| formula | case | method | remark | result |
|---|---|---|---|---|
| magnesium monoxide (MgO) | oxygen vacancy, total magnetic moment 0 μB for q = +2 and 1 μB for q = +1 | r2SCAN meta-GGA | such values missed their lab check | relaxation energy (charge +2, from the geometry of charge +1) 1.18 eV; Huang Rhys factor (charge +2, from the geometry of charge +1) 18; effective phonon energy (charge +2, along the +2/+1 configuration coordinate) 58 meV; relaxation energy (charge +1, from the geometry of charge +2) 1.22 eV; Huang Rhys factor (charge +1, from the geometry of charge +2) 18; effective phonon energy (charge +1, along the +2/+1 configuration coordinate) 60 meV |
| adatom of vanadium on free-standing monolayer 2H-WS2 | - | rev-vdW-DF2 | not checked against measurements | formation energy when neutral (from bcc V) 3.34 eV |